Cd4InGaAs2S4 (Cm) by DFT (r2SCAN) -> high-frequency dielectric constant ε_∞ (r2SCAN) 7.15
orthorhombic TeSeO4 (Pmc21) by DFT (r2SCAN) -> high-frequency dielectric constant ε_∞ (r2SCAN) 4.49
monoclinic TaAsO6Te (P21) by DFT (r2SCAN) -> high-frequency dielectric constant ε_∞ (r2SCAN) 4.41
trigonal ZrMo2O8 (zirconium molybdate) (P-3m1) by DFT (r2SCAN) -> high-frequency dielectric constant ε_∞ (r2SCAN) 3.62
triclinic LuBiB15C11N15H26Te3 (P1) by DFT (r2SCAN) -> high-frequency dielectric constant ε_∞ (r2SCAN) 4.86
stishovite (silica) by DFT (r2SCAN) -> high-frequency dielectric constant ε_∞ (r2SCAN) 3.26 [experimental value: SiO2 (amorphous): electronic permittivity = 2.13 (293 K, square of refractive index)]
monoclinic BaTeF6 (P21) by DFT (r2SCAN) -> high-frequency dielectric constant ε_∞ (r2SCAN) 2.67
rock-salt CaTe (Fm-3m) by DFT (r2SCAN) -> high-frequency dielectric constant ε_∞ (r2SCAN) 5.88
Cu2ZnBr4 (I-42m) by DFT (r2SCAN) -> high-frequency dielectric constant ε_∞ (r2SCAN) 4.29
monoclinic Al4BeS7 (C2/m) by DFT (r2SCAN) -> high-frequency dielectric constant ε_∞ (r2SCAN) 5.92
trigonal Hf(SeO3)2 (hafnium selenite) (P-3) by DFT (r2SCAN) -> high-frequency dielectric constant ε_∞ (r2SCAN) 3.58
cubic spinel zinc germanate (Fd-3m) by DFT (r2SCAN) -> high-frequency dielectric constant ε_∞ (r2SCAN) 4.12
SrThAsP (I41md) by DFT (r2SCAN) -> high-frequency dielectric constant ε_∞ (r2SCAN) 11.60
orthorhombic Pb2SiS4 (lead thiosilicate) (Fddd) by DFT (r2SCAN) -> high-frequency dielectric constant ε_∞ (r2SCAN) 6.94
orthorhombic BeGeO3 (Aem2) by DFT (r2SCAN) -> high-frequency dielectric constant ε_∞ (r2SCAN) 2.85
Li6Zn13O16 (P-43n) by DFT (r2SCAN) -> high-frequency dielectric constant ε_∞ (r2SCAN) 3.88
tetragonal BeZn2CdTe4 (P-4m2) by DFT (r2SCAN) -> high-frequency dielectric constant ε_∞ (r2SCAN) 7.55
CuAu-ordered copper aluminum disulfide by DFT (r2SCAN) -> high-frequency dielectric constant ε_∞ (r2SCAN) 5.93
trigonal Mg2Sb3B4F25 (P3) by DFT (r2SCAN) -> high-frequency dielectric constant ε_∞ (r2SCAN) 2.21
zinc-blende ZnSe by DFT (r2SCAN) -> high-frequency dielectric constant ε_∞ (r2SCAN) 6.40 [experimental value: electronic permittivity = 5.9 (cubic)]
trigonal CuCaLiSiS4 (P31) by DFT (r2SCAN) -> high-frequency dielectric constant ε_∞ (r2SCAN) 5.14
tetragonal CuBO2 (I-4m2) by DFT (r2SCAN) -> high-frequency dielectric constant ε_∞ (r2SCAN) 5.99
cubic AlF3 (aluminum fluoride) (Im-3) by DFT (r2SCAN) -> high-frequency dielectric constant ε_∞ (r2SCAN) 1.90
1T-SnSe2 (P-3m1) by DFT (r2SCAN) -> high-frequency dielectric constant ε_∞ (r2SCAN) 9.22 [experimental value: electronic permittivity = 9.4 (along c, infrared reflectivity)]